Calculated properties

Compound; System; Theory; Remark; Free-surface segregation energy from a substitutional site in bulk CoSi2 (negative if bound) (antisite atom on the Ti fracture surface) [eV]
Co occupying an interfacial Si site in the coincidence-matched Si-terminated CoSi₂(111)/Ti(0001) heterostructure; antisite coverage of one per 0.86 nm², surface unit cells matched 7:12, relative rotation 10.9°, -2.2% and -2.2% strain on Ti; DFT-r2SCAN; "not checked against measurements; an idealized interface, with no sites tried inside the Ti; the partner has distorted; the host has moments that may be an artifact; the interface was relaxed in a higher electronic state; the conductor would break within itself first"; 0.44